Computed values

PET-OMAD-S (machine-learned potential) run on Y2W2O9 (space group #2) finished: volume = 12.2 Å³/atom